NdLiCs2F6 (#225) by GGA-PBE → density 4.69 g/cm³, energy above competing phases 25 meV/atom